{"formula": "Fe on B's site in free-standing monolayer h-BN", "xc": "r2SCAN+rVV10", "remark": "depends on the cell's size; not checked against measurements", "neutral defect formation energy referenced to bcc Fe and α-B [eV]": 6.12}
{"formula": "Co on W's site beside O on Se's site in free-standing monolayer 2H-WSe2", "xc": "HSE06", "remark": "a hybrid suits the metal reservoir poorly; not checked against measurements", "formation energy when neutral (from hcp Co, O2 gas, bcc W and solid Se) [eV]": 1.68}
{"formula": "Re on Mo's site beside O on Te's site in free-standing monolayer 2H-MoTe2", "xc": "rev-vdW-DF2", "remark": "a lower bound, as the guest's own compounds aren't counted; not checked against measurements", "E_f(q = 0) (Mo-rich, Re from hcp Re, O from O2 gas) [eV]": -0.64, "E_f(q = 0) (Te-rich, Re from hcp Re, O from O2 gas) [eV]": -0.90}
{"formula": "Zr_S in free-standing monolayer 2H-WS2", "xc": "rev-vdW-DF2", "remark": "not checked against measurements", "formation energy for q = 0, from elemental hcp Zr and α-S [eV]": 2.79}